DFT results

HSE06 run on rubidium gold fluoride (Rb2AuF5) (space group P4/mmm) finished: computed lowest direct band-gap energy E_dir = 2.408 eV, elastic tensor component C11 = 30.53 GPa, elastic tensor component C12 = 5.35 GPa, elastic tensor component C13 = 6.05 GPa, elastic tensor component C33 = 50.82 GPa, elastic tensor component C44 = -40.12 GPa